With RPBE on rescaled r2SCAN geometries, we obtain for a self-supporting film (orientation (100), thickness 1.1 nm) of tetragonal CuAl2 (No. 140) (11 atomic planes, both surfaces truncated at the Al plane 1.09 Å above the next Al plane, ordered array of 3.5 Cl adatoms per nm² on the upper surface, current in the [010] direction at 300 K) (remark: not checked against measurements; partly reconstructed from the ideal cut) a G_ball/W of 10.5 G₀/nm, a ballistic conductance normalised to cross-sectional area of 0.725 ×10¹⁵ S/m², a (G_bal/A)/(G_bal/A)_bulk of 0.769, a conductivity relative to bulk at the same constant relaxation time of 0.585 and a ballistic conductance normalized to the clean-film value in the same crystallographic direction of 0.823.

Calculations on a neutral Ga atom on Al's site in H-covered AlN(000-1) (H on three top atoms in four, 1.00 nm² cell) with r2SCAN+rVV10 yield a Bader charge of the Ga atom in the second atomic layer of 1.67 e, a Ga Bader charge (4th atomic layer) of 1.65 e and a net atomic charge of Ga from Bader analysis, sixth layer of 1.65 e.

Calculations on Zr replacing Hf neighboring Si replacing Hf in ferroelectric orthorhombic HfO2 (charge state 0, C1 symmetry) with DFT (r2SCAN) yield an interatomic distance d_Si–O from the defect Si, averaged over 2 adjacent O atoms of 1.755 angstrom and a net spin magnetic moment of 0 μB.

Calculations on a single Zn adatom on Ag(100) with r2SCAN+rVV10 yield a d_min(adatom–Ag) at the lowest-energy adsorption site of 2.60 angstrom, an adsorption height at the most stable site, measured from the clean surface's topmost atom of 1.57 angstrom, a net Bader charge at the lowest-energy adsorption site of 0.19 e and an absolute value of the Hirshfeld-projected spin moment on the adatom, most stable site of 0.00 μB.

With ωB97M-V/SMD//B3LYP-D4, we obtain for the wet-etch step in which HF in water breaks the Ga-As bond of the GaAs cluster model Ga(OH)2(H2O)-AsH2 (4 additional explicit water molecules, 1 M etchant, pathway in which the metal first binds the incoming group) (remark: this method missed its lab check; in ωB97M-V/SMD it lies below a neighboring minimum, so is no barrier from that side; includes the metal's uptake of water; the metal may hold too few waters) a TS3 free energy vs. free reactants (Ga-As bond rupture, 25 °C) of -2.3 kJ/mol.

With rev-vdW-DF2, we obtain for the CH2CH2OH adsorbate on Ir(111) with an existing adlayer of 1.9 C5H4Me per nm² (supercell area of 1.61 nm²) a minimum bond length from adsorbed-species carbon to surface iridium of 2.12 angstrom, a minimum bond length from adsorbed-species oxygen to surface iridium of 2.30 angstrom, a max. C-H bond length (adsorbate) of 1.11 angstrom, a C–C bond length in the adsorbate of 1.51 angstrom, a d_C–O of the adsorbed species of 1.46 angstrom and a d_O–H of the adsorbed species of 0.99 angstrom.

With PBE0-D3(BJ)/SMD//B3LYP-D4 with no outer waters and a literature proton hydration energy, we obtain for the reaction [Ce(C2O4)(H2O)7]⁺ ⇌ [Ce(C2O4)(OH)(H2O)4] + 2 H2O + H⁺ in aqueous solution (ligand, in any protonation state: oxalate) (remark: the same calculation in ωB97M-V/SMD missed its lab check; the method's mean absolute error on like measurements is 4.1 log units; a structure keeps a stray imaginary mode) a pKa value at 25 °C of 8.9.

With harmonic transition-state theory on r2SCAN+rVV10//rev-vdW-DF2, we obtain for SiH2I2(ads) → SiH2I(ads) + I(ads) over I-precovered (5.2 per nm²) Ni/Si-terminated NiSi(111) (supercell area of 1.16 nm²) (remark: the same calculation in rev-vdW-DF2 missed its lab check on clean surfaces' barriers; the surface itself rearranges) a log10 of the reactive uptake coefficient at 300 °C, excluding site blocking by the layer of -16.1.

With DD-r2SCAN, we obtain for Mo replacing Al in w-AlN (total magnetic moment 4 μB for q = -1 and 5 μB for q = -2) (remark: such values missed their lab check) a lattice relaxation energy in charge state -1, starting from the relaxed structure of charge state -2 of 0.97 eV, a mean number of phonons emitted (Huang–Rhys factor) on relaxing in charge state -1 from the charge -2 geometry of 34, an effective phonon energy ħΩ in charge state -1, along the -1/-2 configuration coordinate of 24 meV, a lattice relaxation energy in charge state -2, starting from the relaxed structure of charge state -1 of 0.96 eV, a mean number of phonons emitted (Huang–Rhys factor) on relaxing in charge state -2 from the charge -1 geometry of 32 and an effective phonon energy ħΩ in charge state -2, along the -1/-2 configuration coordinate of 25 meV.

With TASK, we obtain for oxygen vacancy near the interface of germanium (111) with GeO2 (3.0 Å from interface 1 in a-GeO2, coordinated by 2 Ge) (remark: one site in one model; not converged with the cell's size; the same calculation in HSE06 missed its lab check) an effective correlation energy U (negative for negative-U behavior), charge state +1 of -1.82 eV.

Calculations on a Zn atom (neighbours O at 2.01, 2.02 and 2.06 Å; H at 1.69 Å; nearest metal Zn at 2.88 Å; 1.69 Å from the defect) at an O vacancy holding one H (charge +1; as H on metal; the missing O was bonded to 1 Ga and 3 Zn; nearest metals Zn at 1.8 Å, Zn at 1.8 Å, Zn at 2.7 Å, Zn at 2.9 Å and Ga at 2.9 Å) in a-InGaZnO (In:Ga:Zn = 1:3:6) with HSE06 on r2SCAN geometries (remark: such values missed their lab check; a learned potential made the glass; includes a lasting rearrangement of the glass) yield a ⁶⁷Zn NMR quadrupolar coupling parameter C_Q of 23.5 MHz and a η (EFG) of 0.35.

With ωB97M-V/SMD//B3LYP-D4, we obtain for the aqueous cleavage of the Ti-O bond of Ti(OH)3-OTi(OH)3 (a cluster model of TiO2) by F⁻ (1 further explicit water, etchant at 1 mol/L, a path on which the metal first binds the new group) (remark: this method missed its lab check; the change with temperature is unreliable; the metal has fewer neighbors than in many solids, so may react far more easily than its film; the metal may hold too few waters; with so few waters the barrier may be far off; ωB97M-V's barriers on metals are below measured ones; forms with a further bridge, which can be much lower, were left out) a Δ‡G at 80 °C (greatest increase from the reactants or any preceding local minimum) of 42.5 kJ/mol and a log10 of the per-bond transition state theory rate in s⁻¹ at 80 °C in 1 M etchant of 6.6.

With RPBE, we obtain for an In adatom on Al(110) (remark: the same calculation in r2SCAN+rVV10 missed its lab check on metal adatoms) an Ead, free-atom reference (negative for exothermic adsorption) of -2.452 eV.

Calculations on the band of the bend of OH bonded to Si (the highest in wavenumber of 3 such; one mode per cell) on amorphous SiO2 with 4.1 OH per nm² (1.5 nm² cell) with DFT (PBEsol) (remark: not checked against measurements; one small patch, and a learned potential made the glass; rough, from few k-points) yield an infrared band strength per cell, summed over the two in-plane axes of 200 km/mol.

With PBEsol ΔSCF on HSE06 geometries, we obtain for an N atom (bonded to 4 Ga at 1.95 to 2.00 Å; 3.1 Å from the defect's centre; 6.2 Å into the GaN from the interface at the N face (000-1) of GaN) at an N vacancy (charge 0; spin moment 1 μB; 6.2 Å into the GaN from the interface at the N face (000-1) of GaN) in a stack of coherently strained Al0.25Ga0.75N on GaN(0001) (remark: atoms' shifts narrowly missed their lab check; one small model of the interface; the alloy is an ordered stand-in) a N 1s initial-state shift referenced to the same atom without the defect of 0.15 eV and a final-state contribution to the N 1s core-level shift relative to the same atom without the defect of -0.15 eV.

Calculations on the reaction Sn-O + H2 → Sn-H + H-O of one molecule with one Sn-O bond in non-crystalline ZnSnO3 (reaction at Sn in 6-fold O coordination, cleaving a representative 2.09 Å bond to O that is linked to 2 Sn and 1 Zn at 98° and 108° to the cleaved bond) with transition-state theory on r2SCAN+rVV10 (remark: not checked against measurements; a learned potential made the glass; other bonds change too; the search is unsure in glasses with a metal; reducing the cations instead may be far more favourable; no tunnelling or back reaction) yield a base-10 logarithm of the unimolecular rate constant in s⁻¹ for reaction of the pre-reactive complex at 400 °C of 3.4, a log10(r/s⁻¹) for the per-bond rate r at 400 °C and an equilibrium gas pressure of 1 bar of -9.7, a base-10 logarithm of the unimolecular rate constant in s⁻¹ for reaction of the pre-reactive complex at 900 °C of 7.4 and a log10(r/s⁻¹) for the per-bond rate r at 900 °C and an equilibrium gas pressure of 1 bar of -2.7.

Calculations on a Zn atom (neighbours O at 1.95, 1.97, 2.03 and 2.07 Å; nearest metal Zn at 2.93 Å; 5.41 Å from the defect) at an O vacancy holding one H (charge 0; as H on metal; the missing O was bonded to 1 In and 2 Ga; nearest metals Ga at 1.7 Å, In at 2.2 Å, Ga at 2.9 Å, Ga at 3.2 Å and Ga at 3.6 Å) in amorphous In-Ga-Zn oxide (In:Ga:Zn = 1:4:1) with LAK on r2SCAN geometries (remark: a learned potential made the glass; it may ionize in a larger cell; this form is never the stable one in HSE06) yield a s contribution to the local spin moment in the PAW sphere of 0.005 electrons, a p-orbital spin population in the atom's PAW sphere of 0.005 electrons and a l = 2 spin population in the atom's PAW augmentation sphere of 0.007 electrons.

With DFT (LDA), we obtain for a CuBiP2S6 monolayer isostructural with monolayer CuInP2S6 (P up, relaxed from a polar starting geometry) (remark: not checked against measurements; another form is lower than the polar one) a calculated bandgap of 2.01 eV.

Calculations on a Se substitutional neighboring an Au substitutional in Si-I (total magnetic moment 2 μB for q = +1 and 1 μB for q = 0) with HSE06 + one-dimensional multiphonon theory (remark: the spin is unsure; from an extrapolated curve; other routes probably dominate; such values missed their lab check badly, and real capture can be far faster) yield a direct multiphonon electron capture cross-section at 300 K, charge state +1 of 2.2e-21 cm², a direct multiphonon electron capture cross-section at 150 K, charge state +1 of 2.5e-24 cm², a direct multiphonon electron capture cross-section at 450 K, charge state +1 of 6.3e-20 cm², an electron capture coefficient Cn at 300 K by direct multiphonon capture, initial charge state +1 of 4.5e-14 cm³/s and an activation energy of the electron capture cross-section near 300 K, charge state +1 of 0.24 eV.

Calculations on α-Ga2O3 (R-3c) doped with Nb on 1.56% of the Ga sites (6.5×10²⁰ cm⁻³) (neutral dopants in a periodic supercell, undoped r2SCAN lattice parameters, without SOC) with DFT (r2SCAN) (remark: not checked against measurements; dopant states pin the Fermi level, so the carrier count is an estimate) yield an EV(doped) − EV(undoped) with the host cores aligned of -0.019 eV, a fraction of spectral weight preserved at the valence band edge of 98 %, a proportion of the VBM wavefunction residing on Nb of 0.1 %, a VBM spin splitting (minority − majority) of 0.003 eV, a dopant-induced CB edge shift (host-core reference) of 0.049 eV and an unfolded weight at the conduction band edge Ec of 98 %.

Calculations on Mg on Si's site in 3C-SiC (F-43m) (3C polytype, charge 0, spin 1, about C3v symmetry, nucleus: C with 3 Si at 1.82 Å and 1 Mg at 2.04 Å, 3.44 Å from the atom with the most spin) with r2SCAN on HSE06 geometries (remark: in a test radical the isotropic part was over 25% off the all-electron value) yield a ¹³C Fermi contact term a of -1.16 MHz and a ¹³C anisotropic hyperfine parameter b (A∥ = a + 2b) of -0.48 MHz.

With PW6B95-D3(BJ)//ωB97X-D3(BJ), we obtain for an intermediate of the gas-phase protolysis Ta(NH2)Br4 + NH3 → Ta(NH2)2Br3 + HBr (singlet, whose only reacting bonds are the old H-N and the new Ta-N) (remark: not checked against measurements) an enthalpy at 298 K with respect to the infinitely separated reactants of 21.6 kJ/mol.

Calculations on an O atom (bonded to 2 In and 1 Ga; 3.20 Å from the defect) at an O vacancy (charge +2; the missing O was bonded to 3 In and 1 Ga; nearest metals In at 2.3 Å, Ga at 2.4 Å, In at 2.6 Å, In at 2.8 Å and In at 3.8 Å) in amorphous In-Ga oxide (In:Ga = 1:1) with HSE06 on r2SCAN geometries (remark: such values missed their lab check; a learned potential made the glass) yield a ¹⁷O C_Q of 4.90 MHz.

With PBEsol on HSE06 geometries, we obtain for interstitial O (charge 0; 1.6 Å into the amorphous SiO2 from the interface; nearest its centre are O at 0.0 Å, O at 1.4 Å and Si at 1.7 Å) in a stack of SiO2 on InGaZnO4 (both amorphous) (remark: atoms' shifts narrowly missed their lab check; one small model of the interface) an initial-state Zn 2p binding energy shift due to the defect, for a single atom 3.7 Å from the defect centre of 0.04 eV, an initial-state Si 2p binding energy shift due to the defect, for a single atom 3.7 Å from the defect centre of 0.06 eV and an initial-state O 1s binding energy shift due to the defect, for a single atom 3.8 Å from the defect centre of -0.05 eV.

Calculations on Pt on Al's site in alpha-Al2O3 (R-3c) (charge -2, spin 1/2, about C1 symmetry, nucleus: O with 3 Al at 1.81 to 1.84 Å and 1 Pt at 2.01 Å, 2.01 Å from the atom with the most spin) with r2SCAN on HSE06 geometries (remark: this charge is never the stable one; in a test radical the isotropic part was over 25% off the all-electron value) yield an a_iso(¹⁷O) of -9.48 MHz and a ¹⁷O anisotropic hfi parameter (A∥ − a)/2 of -7.63 MHz.

Calculations on V_Ga near the interface of SiO2 on polar Al0.25Ga0.75N surfaces (Al0.25Ga0.75N (000-1) N-face against SiO2, interface 2, 3.9 Å into Al0.25Ga0.75N, site bonded to 4 N) with hybrid DFT (HSE06) (remark: one site in one model; not converged with the cell's size; an unsure charge correction; this method missed its lab check) yield a -1/-2 CTL relative to the Al0.25Ga0.75N VBM of 1.67 eV, an E_CBM(Al0.25Ga0.75N) − ε(-1/-2) of 2.05 eV, a Fermi level above the amorphous SiO2 VBM at which charge states -1 and -2 have equal formation energy of 2.60 eV, an EC − Et (-1/-2, a-SiO2) of 4.87 eV, a -2/-3 CTL relative to the Al0.25Ga0.75N VBM of 2.21 eV and an E_CBM(Al0.25Ga0.75N) − ε(-2/-3) of 1.51 eV.

Calculations on an O atom (bonded to 2 Si at 1.66 to 1.67 Å and 1 La at 2.71 Å; 2.5 Å from the defect's centre; at the SiO2/HfO2 interface nearest the channel's upper face) at an O vacancy with added F (charge +1; at the SiO2/HfO2 interface nearest the channel's upper face) in a stack of HfO2/SiO2 doped with La on (001)-oriented Si with r2SCAN ΔSCF on HSE06 geometries (remark: atoms' shifts narrowly missed their lab check; one small model of the interface) yield a ΔEB(O 1s) relative to the same atom in the defect-free system of 0.87 eV.

Calculations on the reaction SiHCl3* → SiCl3* + H* on Si-terminated TaSi2(10-12) precovered with 15.7 F per nm² (1.53 nm² cell) with optB88-vdW//rev-vdW-DF2 (remark: the same calculation in rev-vdW-DF2 missed its lab check on clean surfaces' barriers; the layer has a lower arrangement that the search missed; the surface itself rearranges; counts from the reactant's rearranged layer; the top may be too high, as its layer is in a higher form than the reactant's; the search may have missed a lower arrangement of the layer; may include a further rebuilding of the surface) yield a transition-state energy referenced to the vapor-phase reactant of 1.43 eV.

With PBEsol on r2SCAN+rVV10 geometries, we obtain for (Bi, Na) co-doped SrHfO3 perovskite (1 Bi and 1 Na on Sr sites per 8 f.u.) (zero-stress geometry in P1, lowest-energy atomic arrangement found, axes chosen so that apc ≤ bpc ≤ cpc) (remark: not checked against measurements; functionals give different space groups) an average Born effective charge of Na along the a axis of 1.27 e, a mean Born charge of sodium in the b direction of 1.16 e, a mean Born effective charge Z*cc of Na of 1.18 e, an average Born effective charge of Hf along the a axis of 5.74 e, a mean Born charge of hafnium in the b direction of 5.65 e and a mean Born effective charge Z*cc of Hf of 5.62 e.

With r2SCAN+rVV10, we obtain for the reaction Si-O + NH3 → Si-NH2 + H-O of one molecule with one Si-O bond in non-crystalline Hf2Si2O5N2 (one typical site, d(Si–O) = 1.65 Å, attacked Si bound to 2 O + 2 N, leaving O to 1 Si + 2 Hf, ∠(attacked–leaving–neighbor) = 85°, 133°) (remark: barely checked against measurements; a learned potential made the glass; other bonds change too; probably about 0.2 eV too low, to judge by coupled cluster on molecules; the search is unsure in glasses with a metal; the highest of 2 saddles; includes the molecule's move from another atom, where it may react more easily; a higher saddle may lie on the way) an Ea (from the molecule's lowest state next to the bond) of 2.04 eV.

With DFT (r2SCAN), we obtain for an O atom (bonded to 4 Zn; 3.16 Å from the defect) at an O vacancy (charge +2; the missing O was bonded to 2 In and 2 Zn; nearest metals Zn at 2.3 Å, Zn at 2.4 Å, In at 2.4 Å, In at 2.7 Å and Zn at 2.9 Å) in non-crystalline In-Zn oxide of metal composition In:Zn = 1:5 (remark: such values missed their lab check; a learned potential made the glass) a ¹⁷O C_Q of 2.99 MHz and a η (EFG) of 0.84.

Calculations on the reaction Si-N + CH3OH → Si-OCH3 + H-N of one molecule with one Si-N bond in amorphous SiOCN with 11 at.% H (Si40O40N18C10H14 model) (one representative 1.74 Å bond, attacked Si coordinated by 2 O and 2 N, leaving N by 3 Si at 107° and 124° to that bond) with r2SCAN+rVV10 (remark: not checked against measurements; the glass is a bond-switching model) yield a relative energy ΔE of the reactant complex (free gas + empty glass = 0) of -0.78 eV.